1. F4 Li1 Sc1 (space group #166): DFT-PBE (remark: doubtful) average electron effective mass 8.77 m0
2. Li5 O5 Sb1 (space group #12), +1.5% uniaxial strain along [001]: GLLB-SC average electron effective mass 0.63 m0
3. ZnSnO2 (space group P4mm): r²SCAN+rVV10 average electron effective mass 0.52 m0
4. PbZnSeTe (space group P3m1): WC average electron effective mass 0.31 m0
5. Cd3 Se4 Zn1 (space group #6), +2.4% uniaxial strain along [100], other dimensions held: DFT-PBEsol average electron effective mass 0.06 m0
6. BaPbZr2O6 (space group Pmm2), +3% uniaxial strain along [001], other dimensions held: vdW-DF (remark: doubtful) average electron effective mass 0.71 m0
7. zinc silicon nitride (ZnSiN2) (space group #156): DFT-PBEsol average electron effective mass 0.23 m0
8. In2ScAlN4 (space group Cm), -1% uniaxial strain along [100]: AM05 average electron effective mass 0.20 m0
9. potassium trifluorostannate(II) (KSnF3) (space group #221): WC average electron effective mass 0.39 m0
10. Cl6 Cs1 Li1 Pb2 (space group #123): DFT (LDA) average electron effective mass 0.24 m0
11. Bi2InSbSe6, sheet: DFT-PBEsol average electron effective mass 0.15 m0
12. NaAgO (space group I4/mmm): DFT-PBEsol average electron effective mass 0.53 m0